Formula  Symmetry  Functional  Enthalpy of formation [eV/atom]
Mo$_2$PtNi  Pmm2, no. 25  DFT-LDA  -0.19